First-principles data

[PET-OMAD-S (machine-learned potential)] Hf₄P₂Se₃SCl₂, freestanding sheet: energy of mixing from Hf2PS2Cl and Hf2PSe2Cl as such sheets = 3.973 meV/atom